Simulation summary

1. m-zirconium(IV) oxide, Ta_i diffusion, path: the lowest for long-range travel along one line, charge +2: HSE06 (remark: a rival form or path lies close; not checked against measurements) migration volume (positive if pressure raises the barrier) 0.5 Å³